Simulation summary

- amorphous hydrogenated silicon nitride (SiN:H) with 20 atomic percent hydrogen (simulation cell Si<sub>44</sub>N<sub>62</sub>H<sub>26</sub>), reaction Si-H + HBr → Si-Br + H2 of one molecule with one Si-H bond, at one 1.48 Å bond picked for a low transition state, with the attacked Si bonded to H at 1.48, N at 1.72, N at 1.73 and N at 1.75 Å, and the leaving H to 1 Si, in the product: r2SCAN+rVV10 (remark: the glass is a bond-switching model) interatomic distance from the attacked Si center to the Br of the reacting molecule 2.26 Å